[HSE06] orthorhombic ordered AlP0.4Sb0.6 (Imm2, orthorhombic): formation energy from the elements = -0.41 eV/atom
[PET-OMAD-S (machine-learned potential)] orthorhombic BeZnS2 (Pna2_1, orthorhombic): formation energy from the elements = -0.96 eV/atom
[PET-OMAD-S (machine-learned potential)] orthorhombic Pd3Te2 (Cmcm, orthorhombic): formation energy from the elements = -0.32 eV/atom
[r2SCAN+SOC] rhombohedral LaPtPdIn (R3m, rhombohedral): formation energy from the elements = -0.92 eV/atom
[PBEsol] Ti6CrIr5 (Cmmm): formation energy from the elements = -0.76 eV/atom
[r2SCAN+rVV10] monoclinic ordered Ga0.5Al0.5Cl2 (P2_1/c, monoclinic): formation energy from the elements = -1.52 eV/atom
[r2SCAN] orthorhombic Hf2ScPt2Ag3 (Amm2, orthorhombic): formation energy from the elements = -0.63 eV/atom
[PET-OMAD-S (machine-learned potential)] orthorhombic Ca3Mg2In3 (Immm, orthorhombic): formation energy from the elements = -0.36 eV/atom
[OFR2] hexagonal ScCuAgAl3 (P6_3/mmc, hexagonal) (remark: doubtful: it includes the strain energy of another functional's geometry): formation energy from the elements = -0.27 eV/atom
[LDA] pilsenite (Bi4Te3) (remark: doubtful: it includes the strain energy of another functional's geometry): formation energy from the elements = -0.15 eV/atom
[r2SCAN+rVV10] monoclinic ordered Hf0.5Zr0.5N (C2/m, monoclinic) (remark: doubtful: it includes the strain energy of another functional's geometry): formation energy from the elements = -2.04 eV/atom
[PBEsol] monoclinic Pb3GeSn8S8Te2Se2 (Cm, monoclinic): formation energy from the elements = -0.39 eV/atom